Calculated properties

[r²SCAN] MgBi2O5 (Pbca): first-neighbor distance r(Mg–O) = 1.99 angstrom, first-neighbor distance r(Bi–O) = 2.05 angstrom
[r2SCAN+rVV10] Cs2SnS2 (P21/c): first-neighbor distance r(Sn–S) = 2.50 angstrom, first-neighbor distance r(Cs–S) = 3.43 angstrom
[r2SCAN+rVV10] KMgAuTe2 (Cmme): first-neighbor distance r(Au–Te) = 2.58 angstrom, first-neighbor distance r(Mg–Te) = 2.83 angstrom, first-neighbor distance r(K–Te) = 3.69 angstrom
[r²SCAN] In3Rh2Ti2 (R-3m): first-neighbor distance r(Ti–Rh) = 2.62 angstrom, first-neighbor distance r(Ti–In) = 2.82 angstrom, first-neighbor distance r(Rh–In) = 2.85 angstrom
[r²SCAN] Zr2CeGeO8 (I-42m): first-neighbor distance r(Ge–O) = 1.78 angstrom, first-neighbor distance r(Zr–O) = 2.05 angstrom, first-neighbor distance r(Ce–O) = 2.33 angstrom
[r²SCAN] Al11Zr5 (P4mm): first-neighbor distance r(Zr–Al) = 2.85 angstrom, distance between nearest aluminum atoms = 2.88 angstrom
[r2SCAN+rVV10] C12H12Cl2N2Pt (C2/c): first-neighbor distance r(H–C) = 1.08 angstrom, first-neighbor distance r(N–C) = 1.34 angstrom, distance between nearest carbon atoms = 1.38 angstrom, first-neighbor distance r(N–Pt) = 2.01 angstrom, first-neighbor distance r(Pt–Cl) = 2.30 angstrom
[r2SCAN+rVV10] 3R-tantalum carbosulfide: first-neighbor distance r(Ta–C) = 2.23 angstrom, first-neighbor distance r(Ta–S) = 2.48 angstrom
[r²SCAN] TaInPdO6 (P4_2nm): first-neighbor distance r(Ta–O) = 1.97 angstrom, first-neighbor distance r(Pd–O) = 1.99 angstrom, first-neighbor distance r(In–O) = 2.12 angstrom
[r2SCAN+rVV10] Rb2MnSc2Te6 (C2/m): first-neighbor distance r(Mn–Te) = 2.77 angstrom, first-neighbor distance r(Sc–Te) = 2.91 angstrom, first-neighbor distance r(Rb–Te) = 3.59 angstrom
[r²SCAN] Ga4InMg3 (Pmma): first-neighbor distance r(Mg–Ga) = 2.91 angstrom, distance between nearest gallium atoms = 2.92 angstrom, first-neighbor distance r(In–Ga) = 3.03 angstrom
[r2SCAN+rVV10] ZrRb2Cl8 (C2/m): distance between nearest chlorine atoms = 2.06 angstrom, first-neighbor distance r(Zr–Cl) = 2.47 angstrom, first-neighbor distance r(Rb–Cl) = 3.15 angstrom